DFT results

tetragonal CrB (I41/amd), (100) surface, 4.3 Å film | PBEsol+DMFT | calculated band gap: 0.0 eV [experiment: bulk CrB (orthorhombic, Bf type, Cmcm): band gap = 0 eV (metallic, no gap)]